Calculated properties

stannite Cu₂HgSnS₄, +0.75% (001) biaxial strain
functional: MACE-MPA-0 (machine-learned potential)
remark: without LO-TO splitting
ω_max(Γ): 313 1/cm

zinc blende cadmium(II) selenide, -3% (110) biaxial strain, out-of-plane dimension fixed
functional: DFT (LDA)
remark: without LO-TO splitting
ω_max(Γ): 199 1/cm
measured: unstrained CdSe (zincblende, F-43m): zone-centre TO phonon = 169 cm⁻¹ (300 K)